DFT results

| Crystal | Space group | Case | Functional | Remark | Result |
|---|---|---|---|---|---|
| Au₅MgPd₂ | Pbam | neutral Mg on the Pd site (MgPd), 32-atom supercell | r²SCAN+D3(BJ) | - | DOS within ~0.4 eV of E_F 0.262 states/eV per atom |
| Hf2TaMoSi2 | Pmn21 | - | r²SCAN+SOC | - | DOS within ~0.4 eV of E_F 0.263 states/eV per atom |
| β-Cu₃O₈V₂ | - | P substitutional on O (P(O)) (site 2 of 4), sublattice concentration 1/16 | DFT-PBEsol | not the ground state | DOS within ~0.4 eV of E_F 0.350 states/eV per atom; spin polarisation in the vicinity of the Fermi level -24.88 %; net spin magnetic moment per cell 1.025 Bohr magnetons; maximum local spin moment 0.344 Bohr magnetons |
| C₃HfZr₂ | I4/mmm | - | DFT-PBEsol | - | DOS within ~0.4 eV of E_F 0.152 states/eV per atom |
| ScRh3Si7 | R-3c | - | DFT (r2SCAN) | - | DOS within ~0.4 eV of E_F 0.192 states/eV per atom |
| EuRbS₂ | R-3m | P substitutional on S (PS), sublattice concentration 1/14 | DFT (r2SCAN) | - | DOS within ~0.4 eV of E_F 0.563 states/eV per atom; spin polarisation in the vicinity of the Fermi level 94.91 %; net spin magnetic moment per cell 41 Bohr magnetons; maximum local spin moment 6.394 Bohr magnetons |
| AlCa₂Sr | P4/mmm | - | BEEF-vdW | - | DOS within ~0.4 eV of E_F 0.943 states/eV per atom |
| Rh₈Sb₂Zr | Immm | neutral Zr self-interstitial (Zrᵢ), 33-atom supercell | r²SCAN+SOC | doubtful: the average over energy may be far from the value at the Fermi level itself, and can even change the other way | DOS within ~0.4 eV of E_F 0.717 states/eV per atom |
| CoZr₃ | Cmcm | - | HSE12s | - | DOS within ~0.4 eV of E_F 0.960 states/eV per atom |
| Co₃FeSi₄ | R3 | neutral Fe vacancy defect (VFe), 32-atom supercell | hybrid DFT (HSE06) | - | DOS within ~0.4 eV of E_F 0.111 states/eV per atom; spin polarisation in the vicinity of the Fermi level 96.64 %; maximum local spin moment 1.127 Bohr magnetons |
| NbTa₃W₈ | P3m1 | Mn substitutional on Ta (MnTa) (next to 3 Nb and 5 W), sublattice concentration 1/12 | vdW-DF3-opt1 | - | DOS within ~0.4 eV of E_F 0.487 states/eV per atom |
| Mg4Au3Ga | P4/mmm | - | hybrid DFT (HSE06) | - | DOS within ~0.4 eV of E_F 0.270 states/eV per atom |